Calculated properties

According to LAK, AsGa2In2N3 (space group R3m) (remark: doubtful: it includes the strain energy of another functional's geometry) has an E_f of -0.15 eV per atom. According to r2SCAN, GaScAl2O6 (space group Pmma) (Pmma order with 67% unlike pairs) has a D_calc of 4.704 g/cc, an average nearest-neighbor distance of 1.877 Å, a lattice parameter along the a axis of 7.445 Å, a cell length b of 5.168 Å and a c of 4.856 Å. At the PBE level, In5PSb4 (space group R3m) (-2.25% uniaxial strain along [0001], other dimensions held) shows a calculated bandgap energy of 0.00 eV. At the LDA level, ScCu2 (space group I4/mmm) shows a volume of 13.7 A^3/atom. At the r2SCAN level, ordered Ga0.25In0.75N (space group P-43m) shows a volume of 14.4 A^3/atom. At the LDA level, a sheet of WMoS4 (+3% uniaxial strain in its plane, at right angles to a shortest lattice vector, other dimensions held) shows a VBM depth below vacuum of 6.04 eV. According to r2SCAN, MnNi9PdPt (space group P4mm) has a volume of 11.6 A^3/atom. At the PBEsol level, Ag2I6LiSc (space group Fm-3m) (P = 6 GPa) shows a calculated bandgap energy of 0.00 eV. At the PET-MAD-S 1.6 (machine-learned potential) level, N2ScTa (space group P6_3/mmc) shows a volume of 10.7 A^3/atom. At the PBEsol level, Fe2MnNi3 (space group Pmmm) (+1.5% biaxial strain in (100), no Poisson relaxation) shows an electronic density of states near the Fermi level (within about 0.2 eV) of 1.055 states/eV per atom, a spin polarisation of the electronic states near the Fermi level of 23.91 %, a largest on-site spin moment of 2.473 Bohr magnetons, an energy relative to the unstrained structure of 6.277 meV atom⁻¹ and a mean in-plane stress σ∥ (positive = tensile) of 5.939 GPa. At the SevenNet-l3i5 (machine-learned potential) level, BaNaO6TaZr (space group F-43m) (remark: without LO-TO splitting) shows a highest optical phonon frequency at Γ of 844 1/cm. At the PBEsol level, Cd5MgSe3Te3 (space group P3m1) shows a volume of 30.8 A^3/atom. According to PBE, ReSnTe6Ti (space group Cm) has an electronic density of states near the Fermi level (within about 0.2 eV) of 0.457 states/eV per atom. At the PBE level, Al2S3 (space group R-3c) (+3% (0001) biaxial strain) shows an energy relative to the unstrained structure of 19.25 meV atom⁻¹ and a mean in-plane stress σ∥ (positive = tensile) of 5.661 GPa. At the SevenNet-l3i5 (machine-learned potential) level, BiInGa2O6 (space group R-3) (R-3 order with 100% unlike pairs) shows a Hill-averaged shear modulus GH of 52.45 GPa, a VRH-averaged elastic modulus E of 140.7 GPa, a highest Γ-point phonon frequency of the simulation cell of 578.6 1/cm, an energy difference ΔE with respect to the R3 ordered configuration of 7.258 meV atom⁻¹, a VRH Poisson's ratio of 0.341 and a speed of sound (longitudinal, polycrystalline) of 5.383 km s⁻¹. According to PBEsol, O2PbZn (space group P4/nmm) (+3% biaxial strain in (001), no Poisson relaxation) has a calculated Eg (direct) of 0.689 eV. At the PET-OMAD-S (machine-learned potential) level, Bi4Cu3Mg3 (space group P-43m) shows a B0 of 46 GPa. According to MACE-MPA-0 (machine-learned potential), AgBiMg2O4 (space group Pmc2_1) has a volume of 14.0 A^3/atom. According to r2SCAN, a nanosheet of NiTe (under an in-plane biaxial strain of +3.6%) (remark: doubtful) has an energy relative to the unstrained structure of 11.55 meV atom⁻¹. According to PBEsol+D3(BJ), CdHgMgTe3 (space group P3m1) has a hole conductivity effective mass (directional harmonic mean) of 0.108 mₑ, a Hill-averaged shear modulus GH of 12.56 GPa, a VRH-averaged elastic modulus E of 34.42 GPa, an elastic stiffness c11 of 66.46 GPa and an elastic stiffness c12 of 36.79 GPa. According to SevenNet-l3i5 (machine-learned potential), SrSnF4 (space group R-3m) has a volume of 16.8 A^3/atom. According to WC, PtV2P2Br2 (space group C2/m) has a calculated bandgap energy of 0.00 eV. According to LDA, Sr2CuCl4I2 (space group I4/mmm) (at 3 GPa) has an electronic density of states near the Fermi level (within about 0.2 eV) of 0.300 states/eV per atom. According to LDA, BaCl2 (space group P-62m) (-0.5% uniaxial strain along [11-20]) has an electron band mass of 0.56 mₑ.